Computed values

formula, system, theory, remark, result
amorphous In-Ga-Zn oxide (In:Ga:Zn = 3:1:2), "In atom (neighbours O at 2.10, 2.16, 2.16 and 2.24 Å; nearest metal Zn at 3.01 Å; 2.1 Å from the defect) with the most spin in its sphere at an O vacancy (charge +1; the missing O was bonded to 3 In and 1 Zn; nearest metals Zn at 1.7 Å, In at 2.1 Å, In at 2.4 Å, In at 2.7 Å and In at 3.4 Å)", HSE06 on r2SCAN geometries, a learned potential made the glass; it may ionize in a larger cell; this form is never the stable one in HSE06, net s spin on the atom (in its PAW sphere) 0.124 electrons; net p spin on the atom (in its PAW sphere) 0.065 electrons; net d spin on the atom (in its PAW sphere) 0.007 electrons
non-crystalline Ga-Zn oxide of metal composition Ga:Zn = 2:1, "H atom (neighbours Ga at 1.56 Å (which has 3 O), Zn at 1.95 Å (4 O); nearest O at 2.40 and 2.62 Å) at an O vacancy holding one H (charge 0; as H on metal; the missing O was bonded to 2 Ga and 1 Zn; nearest metals Zn at 1.6 Å, Ga at 1.9 Å, Ga at 2.2 Å, Zn at 3.3 Å and Zn at 3.6 Å)", DFT (r2SCAN), a learned potential made the glass; this form is never the stable one in HSE06, net s spin on the atom (in its PAW sphere) 0.002 electrons
"amorphous mixed oxide of indium, gallium and zinc in the atomic proportions 5:1:6", "Zn atom (neighbours O at 1.87, 1.88 and 1.92 Å; nearest metal Zn at 3.03 Å; 2.02 Å from the defect) at an O vacancy (charge +1; the missing O was bonded to 1 In, 1 Ga and 2 Zn; nearest metals Ga at 1.7 Å, Zn at 1.8 Å, Zn at 2.0 Å, In at 2.6 Å and Zn at 3.3 Å)", DFT (r2SCAN), a learned potential made the glass; this form is never the stable one in HSE06, net s spin on the atom (in its PAW sphere) 0.003 electrons; net p spin on the atom (in its PAW sphere) 0.012 electrons; net d spin on the atom (in its PAW sphere) 0.011 electrons
melt-quenched amorphous InGaZnO₄ (quench rate 3 K/ps), "O atom (neighbours Ga at 1.83 Å (which has 4 O), Zn at 1.87 Å (3 O), In at 2.16 Å (4 O); 2.63 Å from the defect) at an O vacancy holding two H (charge +1; as H2; the missing O was bonded to 1 In, 1 Ga and 1 Zn; nearest metals In at 2.1 Å, Zn at 2.4 Å, Zn at 2.9 Å, Ga at 3.0 Å and Ga at 3.2 Å)", HSE06 on r2SCAN geometries, a learned potential made the glass; it may ionize in a larger cell; this form is never the stable one in HSE06, net s spin on the atom (in its PAW sphere) 0.012 electrons; net p spin on the atom (in its PAW sphere) 0.038 electrons
non-crystalline Ga-Zn oxide of metal composition Ga:Zn = 1:2, "Zn atom (neighbours O at 1.94, 1.95, 1.98 and 2.17 Å; nearest metal Ga at 3.01 Å; 5.29 Å from the defect) at an O vacancy holding one H (charge 0; as H on metal; the missing O was bonded to 2 Ga and 1 Zn; nearest metals Zn at 1.9 Å, Ga at 2.0 Å, Ga at 2.0 Å, Zn at 2.5 Å and Ga at 3.3 Å)", HSE06 on r2SCAN geometries, a learned potential made the glass; it may ionize in a larger cell; this form is never the stable one in HSE06, net s spin on the atom (in its PAW sphere) 0.006 electrons; net p spin on the atom (in its PAW sphere) 0.003 electrons; net d spin on the atom (in its PAW sphere) 0.002 electrons
"amorphous mixed oxide of indium, gallium and zinc in the atomic proportions 1:3:6", "Zn atom (neighbours O at 1.97, 1.97, 1.99 and 2.08 Å; nearest metal Zn at 3.09 Å; 4.59 Å from the defect) at an O vacancy (charge +1; the missing O was bonded to 2 Ga and 2 Zn; nearest metals Ga at 1.9 Å, Zn at 2.4 Å, Zn at 2.4 Å, Ga at 2.7 Å and Ga at 3.5 Å)", DFT (r2SCAN), a learned potential made the glass; this form is never the stable one in HSE06, net s spin on the atom (in its PAW sphere) 0.002 electrons; net p spin on the atom (in its PAW sphere) 0.001 electrons; net d spin on the atom (in its PAW sphere) 0.002 electrons
amorphous In-Ga-Zn oxide (In:Ga:Zn = 1:3:2), "O atom (neighbours Ga at 1.84 Å (which has 4 O), Ga at 1.88 Å (3 O), Zn at 2.03 Å (4 O), Zn at 2.37 Å (5 O); 2.85 Å from the defect) at an O vacancy (charge +1; the missing O was bonded to 1 In, 1 Ga and 2 Zn; nearest metals Ga at 1.6 Å, Zn at 1.8 Å, In at 2.6 Å, Zn at 2.8 Å and Ga at 3.4 Å)", DFT (r2SCAN), a learned potential made the glass; this form is never the stable one in HSE06, net s spin on the atom (in its PAW sphere) 0.006 electrons; net p spin on the atom (in its PAW sphere) 0.054 electrons
non-crystalline In-Ga oxide of metal composition In:Ga = 3:1, "In atom (neighbours O at 2.09, 2.11, 2.16, 2.17 and 2.58 Å; nearest metal In at 2.90 Å; 3.7 Å from the defect) at an O vacancy holding one H (charge 0; as H on metal; the missing O was bonded to 2 In and 2 Ga; nearest metals Ga at 2.0 Å, In at 2.3 Å, Ga at 2.4 Å, In at 2.4 Å and Ga at 3.4 Å)", DFT (r2SCAN), a learned potential made the glass; it may ionize in a larger cell; this form is never the stable one in HSE06, net s spin on the atom (in its PAW sphere) 0.043 electrons; net p spin on the atom (in its PAW sphere) 0.041 electrons; net d spin on the atom (in its PAW sphere) 0.014 electrons
non-crystalline Ga-Zn oxide of metal composition Ga:Zn = 1:5, "Zn atom (neighbours O at 1.93, 1.95 and 1.96 Å; nearest metal Ga at 2.67 Å; 4.94 Å from the defect) at an O vacancy holding one H (charge 0; as H on metal; the missing O was bonded to 1 Ga and 2 Zn; nearest metals Zn at 1.8 Å, Zn at 2.1 Å, Zn at 2.7 Å, Zn at 2.8 Å and Ga at 2.8 Å)", HSE06 on r2SCAN geometries, a learned potential made the glass; the structure isn't a minimum in HSE06; this form is never the stable one in HSE06, net s spin on the atom (in its PAW sphere) 0.051 electrons; net p spin on the atom (in its PAW sphere) 0.054 electrons; net d spin on the atom (in its PAW sphere) 0.009 electrons
"amorphous mixed oxide of indium, gallium and zinc in the atomic proportions 1:1:4", "Ga atom (neighbours O at 1.81, 1.83 and 1.85 Å; nearest metal Zn at 2.80 Å; 1.88 Å from the defect) with the most spin in its sphere at an O vacancy (charge +1; the missing O was bonded to 1 Ga and 2 Zn; nearest metals Zn at 1.8 Å, Ga at 1.9 Å, Zn at 2.3 Å, Zn at 3.5 Å and Zn at 3.6 Å)", LAK on r2SCAN geometries, a learned potential made the glass; this form is never the stable one in HSE06, net s spin on the atom (in its PAW sphere) 0.052 electrons; net p spin on the atom (in its PAW sphere) 0.080 electrons; net d spin on the atom (in its PAW sphere) 0.010 electrons
amorphous In-Zn oxide (In:Zn = 2:1), "O atom (neighbours Zn at 2.02 Å (which has 4 O), Zn at 2.03 Å (4 O), In at 2.11 Å (3 O), In at 2.38 Å (6 O); 1.67 Å from the defect) at an O vacancy (charge +1; the missing O was bonded to 1 In and 3 Zn; nearest metals Zn at 1.9 Å, Zn at 2.4 Å, In at 2.4 Å, Zn at 2.5 Å and In at 3.3 Å)", DFT (r2SCAN), a learned potential made the glass; this form is never the stable one in HSE06, net s spin on the atom (in its PAW sphere) 0.007 electrons; net p spin on the atom (in its PAW sphere) 0.088 electrons
non-crystalline Ga-Zn oxide of metal composition Ga:Zn = 1:1, "H atom (neighbours Ga at 1.64 Å (which has 3 O), Zn at 1.96 Å (3 O); nearest O at 2.82 and 2.84 Å) at an O vacancy holding one H (charge 0; as H on metal; the missing O was bonded to 2 Ga and 1 Zn; nearest metals Ga at 1.8 Å, Zn at 2.0 Å, Ga at 2.9 Å, Zn at 3.0 Å and Zn at 3.1 Å)", HSE06 on r2SCAN geometries, a learned potential made the glass; this form is never the stable one in HSE06, net s spin on the atom (in its PAW sphere) 0.004 electrons
non-crystalline In-Ga oxide of metal composition In:Ga = 1:5, "In atom (neighbours O at 2.06, 2.15, 2.18 and 2.24 Å; nearest metal Ga at 3.04 Å; 3.74 Å from the defect) with the most spin in its sphere at an O vacancy holding one H (charge 0; as H on metal; the missing O was bonded to 3 Ga; nearest metals Ga at 1.8 Å, Ga at 2.1 Å, Ga at 2.3 Å, Ga at 3.2 Å and Ga at 3.3 Å)", LAK on r2SCAN geometries, a learned potential made the glass; it may ionize in a larger cell; this form is never the stable one in HSE06, net s spin on the atom (in its PAW sphere) 0.092 electrons; net p spin on the atom (in its PAW sphere) 0.056 electrons; net d spin on the atom (in its PAW sphere) 0.011 electrons
"amorphous mixed oxide of indium, gallium and zinc in the atomic proportions 1:1:2", "In atom (neighbours O at 2.06, 2.22, 2.26, 2.33, 2.52 and 2.55 Å; nearest metal Zn at 2.77 Å; 2.78 Å from the defect) with the most spin in its sphere at an O vacancy (charge +1; the missing O was bonded to 2 In and 2 Zn; nearest metals Zn at 1.7 Å, In at 2.3 Å, In at 2.8 Å, Zn at 3.1 Å and Ga at 3.1 Å)", DFT (r2SCAN), a learned potential made the glass; it may ionize in a larger cell; this form is never the stable one in HSE06, net s spin on the atom (in its PAW sphere) 0.079 electrons; net p spin on the atom (in its PAW sphere) 0.039 electrons; net d spin on the atom (in its PAW sphere) 0.004 electrons
amorphous In-Ga-Zn oxide (In:Ga:Zn = 3:2:1), "In atom (neighbours O at 2.08, 2.11, 2.12 and 2.18 Å; nearest metal Zn at 2.96 Å; 2.19 Å from the defect) with the most spin in its sphere at an O vacancy holding one H (charge 0; as H on metal; the missing O was bonded to 1 In, 1 Ga and 1 Zn; nearest metals Zn at 1.9 Å, Ga at 1.9 Å, In at 2.2 Å, Ga at 3.3 Å and Ga at 3.8 Å)", DFT (r2SCAN), a learned potential made the glass; this form is never the stable one in HSE06, net s spin on the atom (in its PAW sphere) 0.071 electrons; net p spin on the atom (in its PAW sphere) 0.057 electrons; net d spin on the atom (in its PAW sphere) 0.010 electrons
"amorphous mixed oxide of indium, gallium and zinc in the atomic proportions 10:1:1", "O atom (neighbours Ga at 1.91 Å (which has 4 O), In at 2.12 Å (5 O), In at 2.19 Å (5 O); H at 2.20 Å; 2.2 Å from the defect) at interstitial H (charge 0; as H on metal; nearest metals Zn at 1.7 Å, In at 2.2 Å, In at 2.8 Å, In at 3.0 Å and Ga at 3.2 Å)", DFT (r2SCAN), a learned potential made the glass; the structure isn't a minimum in HSE06; this form is never the stable one in HSE06, net s spin on the atom (in its PAW sphere) 0.007 electrons; net p spin on the atom (in its PAW sphere) 0.130 electrons
"amorphous mixed oxide of indium, gallium and zinc in the atomic proportions 2:3:1", "In atom (neighbours O at 2.06, 2.10, 2.20, 2.20, 2.45 and 2.48 Å; nearest metal Ga at 3.01 Å; 5.13 Å from the defect) at an O vacancy (charge +1; the missing O was bonded to 1 In and 2 Ga; nearest metals Ga at 1.8 Å, In at 2.3 Å, Ga at 2.6 Å, Ga at 3.4 Å and Ga at 3.8 Å)", DFT (r2SCAN), a learned potential made the glass; this form is never the stable one in HSE06, net s spin on the atom (in its PAW sphere) 0.003 electrons; net p spin on the atom (in its PAW sphere) 0.001 electrons; net d spin on the atom (in its PAW sphere) 0.001 electrons
amorphous In-Ga-Zn oxide (In:Ga:Zn = 2:1:3), "In atom (neighbours O at 2.06, 2.16, 2.16, 2.20 and 2.21 Å; nearest metal Zn at 2.99 Å; 4.58 Å from the defect) at an O vacancy (charge +1; the missing O was bonded to 2 In and 2 Zn; nearest metals Zn at 2.0 Å, In at 2.0 Å, In at 2.4 Å, Zn at 2.8 Å and In at 3.4 Å)", DFT (r2SCAN), a learned potential made the glass; it may ionize in a larger cell; this form is never the stable one in HSE06, net s spin on the atom (in its PAW sphere) 0.003 electrons; net p spin on the atom (in its PAW sphere) 0.000 electrons; net d spin on the atom (in its PAW sphere) 0.000 electrons
non-crystalline In-Zn oxide of metal composition In:Zn = 1:5, "Zn atom (neighbours O at 1.90, 2.04 and 2.20 Å; nearest metal Zn at 2.71 Å; 1.8 Å from the defect) with the most spin in its sphere at an O vacancy (charge +1; the missing O was bonded to 4 Zn; nearest metals Zn at 1.8 Å, Zn at 2.1 Å, Zn at 2.3 Å, Zn at 2.6 Å and Zn at 3.6 Å)", HSE06 on r2SCAN geometries, a learned potential made the glass; it may ionize in a larger cell; this form is never the stable one in HSE06, net s spin on the atom (in its PAW sphere) 0.064 electrons; net p spin on the atom (in its PAW sphere) 0.047 electrons; net d spin on the atom (in its PAW sphere) 0.000 electrons
"amorphous mixed oxide of indium, gallium and zinc in the atomic proportions 1:4:1", "Ga atom (neighbours O at 1.84, 1.87 and 1.87 Å; nearest metal In at 3.03 Å; 1.81 Å from the defect) with the most spin in its sphere at an O vacancy (charge +1; the missing O was bonded to 2 Ga and 1 Zn; nearest metals Ga at 1.8 Å, Ga at 1.9 Å, Zn at 2.2 Å, Zn at 3.6 Å and Zn at 3.7 Å)", LAK on r2SCAN geometries, a learned potential made the glass; this form is never the stable one in HSE06, net s spin on the atom (in its PAW sphere) 0.069 electrons; net p spin on the atom (in its PAW sphere) 0.081 electrons; net d spin on the atom (in its PAW sphere) 0.006 electrons
amorphous In-Ga-Zn oxide (In:Ga:Zn = 4:1:1), "In atom (neighbours O at 2.07, 2.08, 2.10, 2.18, 2.29 and 2.54 Å; nearest metal Zn at 3.06 Å; 4.94 Å from the defect) at an O vacancy (charge +1; the missing O was bonded to 1 In, 1 Ga and 2 Zn; nearest metals Ga at 1.8 Å, In at 2.3 Å, Zn at 2.3 Å, Zn at 2.5 Å and Zn at 3.4 Å)", DFT (r2SCAN), a learned potential made the glass; it may ionize in a larger cell; this form is never the stable one in HSE06, net s spin on the atom (in its PAW sphere) 0.005 electrons; net p spin on the atom (in its PAW sphere) 0.004 electrons; net d spin on the atom (in its PAW sphere) 0.001 electrons